Computed values

Compound & Symmetry & System & Method & Defect's acceptor level, above the valence-band top [eV] & Defect's deepest level, from the nearer band edge [eV] \\
\hline
SnThSe$_{3}$ & Pnma & In$_{\mathrm{Sn}}$ center & r²SCAN+rVV10, against HSE06's band edges & 0.91 & 0.91 \\